Sn3O4 (tritin tetraoxide) (P4_2/mbc, no. 135), H interstitial (H_i) by r2SCAN with HSE06 band edges → transition level above valence band (+1/-1) 1.65 eV, transition level below conduction band (+1/-1) 0.70 eV
Bi2CuSbO6 (P2_1/c, no. 14), H interstitial (H_i) by HSE → transition level above valence band (+1/-1) 2.14 eV, transition level below conduction band (+1/-1) 0.74 eV
Hf2N2S (P-3m1, no. 164), Fe-for-Hf substitution (Fe_Hf) by r2SCAN with HSE06 band edges (remark: further charges may be stable) → transition level above valence band (0/-1) 0.29 eV, transition level below conduction band (0/-1) 1.48 eV, transition level above valence band (-1/-2) 1.61 eV, transition level below conduction band (-1/-2) 0.16 eV
zinc-blende gallium monoarsenide, Sn–H defect pair (Sn_Ga–H_i) by r²SCAN → transition level above valence band (+2/0) 0.23 eV
Ba2CaAl2As4 (C2/m, no. 12), Li-for-Ca substitution (Li_Ca) by HSE → transition level above valence band (0/-1) 0.04 eV, transition level below conduction band (0/-1) 0.80 eV
4H-carborundum (P6_3mc, no. 186), Ni interstitial (Ni_i) by HSE (remark: further charges may be stable) → transition level above valence band (+2/+1) 0.41 eV, transition level below conduction band (+2/+1) 2.74 eV, transition level above valence band (+1/0) 0.67 eV, transition level below conduction band (+1/0) 2.47 eV
Ag2CdZn3Ga2S8 (P1), Al on Zn's site, site 1a at 0.99 0.5 0.76 by r2SCAN with HSE06 band edges → transition level above valence band (+1/0) 2.63 eV, transition level below conduction band (+1/0) 0.04 eV
Ca2ZnN2 (I4/mmm, no. 139), Ca antisite on the Zn site (Ca_Zn) by DD-RSH-CAM → transition level above valence band (+1/0) 0.48 eV, transition level below conduction band (+1/0) 1.62 eV, transition level above valence band (0/-1) 1.96 eV, transition level below conduction band (0/-1) 0.14 eV